Simulation summary

Q: What does RPBE//r2SCAN+rVV10 give for the ligand transfer F* + SiCl4 → Cl* + SiFCl3, which hands Cl to a top Zn atom (originally bonded to 5 F) on ZnF2(110) slab (1.65 nm² cell) (remark: not checked against measurements)?
A: The energy of the most strongly bound state found relative to the separated reactants is -0.31 eV and the reaction energy from the deepest bound state found to the separated products is -0.23 eV.

Q: What does rev-vdW-DF2//r2SCAN+rVV10 give for the ligand transfer F* + BCl3 → Cl* + BFCl2, which hands Cl to a top In atom (originally bonded to 6 F) on InF3(01-12) slab (1.17 nm² cell) (remark: not checked against measurements)?
A: The energy of the most strongly bound state found relative to the separated reactants is -1.97 eV and the reaction energy from the deepest bound state found to the separated products is 1.06 eV.

Q: What does ωB97M-V//r2SCAN+rVV10 give for the ligand transfer F* + AlCl3 → Cl* + AlFCl2, which hands Cl to a top Hf atom (originally bonded to 5 F and 3 O) on fluorinated m-HfO2(-111) with 18.3 F/nm² (1.31 nm² cell) (remark: not checked against measurements; the starting site has a lower form; the surface is metastable, as it has a lower form)?
A: The energy of the most strongly bound state found relative to the separated reactants is -1.81 eV.

Task: estimate the r2SCAN+rVV10 result for the ligand transfer F* + SiBr4 → Br* + SiFBr3, which hands Br to a top Al atom (originally bonded to 6 F) on six-coordinate site of α-AlF3(01-12) (1.92 nm² cell) (remark: not checked against measurements).
Answer: energy of the most strongly bound state found relative to the separated reactants -1.37 eV and reaction energy from the deepest bound state found to the separated products 1.21 eV

Task: estimate the RPBE//r2SCAN+rVV10 result for the ligand transfer F* + CCl4 → Cl* + CFCl3, which hands Cl to a top Ga atom (originally bonded to 3 F and 2 O) on fluorinated β-Ga2O3(010) with 11.6 F/nm² (1.37 nm² cell) (remark: not checked against measurements; the surface is metastable, as it has a lower form).
Answer: energy of the most strongly bound state found relative to the separated reactants 0.11 eV

Q: What does rev-vdW-DF2//r2SCAN+rVV10 give for the ligand transfer F* + HBr → Br* + HF, which hands Br to a top Sc atom (originally bonded to 5 F) on ScF3(100) at its fivefold site (1.62 nm² cell) (remark: not checked against measurements)?
A: The energy of the most strongly bound state found relative to the separated reactants is -1.14 eV and the reaction energy from the deepest bound state found to the separated products is 1.22 eV.

Q: What does RPBE//r2SCAN+rVV10 give for the ligand transfer F* + SiCl3(CH3) → Cl* + SiFCl2(CH3), which hands Cl to a top Zn atom (originally bonded to 4 F and 1 O) on fluorinated wurtzite ZnO(10-10), with 11.9 F per nm² (1.34 nm² cell) (remark: not checked against measurements; the surface is metastable, as it has a lower form)?
A: The energy of the most strongly bound state found relative to the separated reactants is -0.38 eV and the reaction energy from the deepest bound state found to the separated products is -0.49 eV.

Task: estimate the r2SCAN+rVV10 result for the ligand transfer F* + Hhfac → hfac* + HF, which hands hfac to a top Zr atom (originally bonded to 6 F) on (100) crystal plane of beta-phase ZrF4, as a surface (1.54 nm² cell) (remark: not checked against measurements).
Answer: energy of the most strongly bound state found relative to the separated reactants -1.55 eV and reaction energy from the deepest bound state found to the separated products 0.91 eV